Formula & System & Theory & Remark & Overall barrier (largest rise from any state to a later one, desorption included) [eV] \\
\hline
6-coordinate surface site on α-AlF$_3$(01$\bar{1}$2) & ligand transfer F* + SiBr4 → Br* + SiFBr3, which hands Br to a top Al atom (originally bonded to 6 F), 1.92 nm^2 surface supercell & HSE06-D3(BJ)//r2SCAN+rVV10 & r2SCAN+rVV10 missed its lab check on barriers; a more strongly bound state lies off this path; the saddle may be that of another motion & 0.60 \\